Formula & Case & Functional & Remark & Result \\
\hline
alpha-cristobalite SiO2 (101) surface, single silanol coverage 4.9 /nm² & reaction O-AlMe2* → O-Al(CH2)* + CH4 (hydrogen transfer between ligands; following O-H* + AlMe3 → O-AlMe2* + CH4; the grafted Al is bonded to one O and one OH of the surface), 1.63 nm² slab cell & HSE06-D3(BJ)//r²SCAN+rVV10 & not checked against measurements; a lower path may exist & activation barrier 3.18 eV \\
Cl-terminated Si(100)-(2×1), one Cl per surface dimer atom & reaction PH2(tBu) → PH(tBu)* + H* (opening one of the surface's Si-Si bonds; PH2(tBu) = (tert-butyl)phosphine), lateral cell area: 1.18 nm² & rev-vdW-DF2//r²SCAN+rVV10 & r2SCAN+rVV10 missed its lab check on barriers & activation barrier relative to the adsorbed state 1.34 eV; transition-state level, with the zero of energy at the separated reactants 1.08 eV \\
H-covered GaN(0001) surface & reaction Mg(C5H5)2(g) + H* → MgC5H5* + C5H6(g) (exchange with a surface group; the molecule's C atom bonds to the surface group's H atom, and the rest of the molecule stays on the surface) at a surface Ga atom, H on 3 of every 4 surface atoms, 1.05 nm² slab cell & rev-vdW-DF2//r²SCAN+rVV10 & not checked against measurements; crowded by its periodic images; other bonds change too & Ea from the adsorbed state 1.21 eV; ΔE‡ measured from the infinitely separated reactants 0.30 eV; reverse barrier (from the adsorbed state) 0.64 eV \\
bare Cu(111) slab & reaction OctPO3H2 → C8H18O3P* + H* (by O-H scission; OctPO3H2 = octylphosphonic acid), lateral cell area: 1.48 nm² & rev-vdW-DF2//r²SCAN+rVV10 & r2SCAN+rVV10 missed its lab check on barriers; crowded by its periodic images & activation barrier relative to the adsorbed state 0.74 eV; transition-state level, with the zero of energy at the separated reactants -0.69 eV \\